DFT results

Compound  Symmetry  Theory  N(E) within ~0.2 eV of E_F [states/eV per atom]
AuAg₄Al  No. 65  mBEEF  0.266